Calculated properties

1. W$_2$C (P$\bar{3}$1m), (10$\bar{1}$1) surface: r2SCAN surface energy γ 2.94 J/m2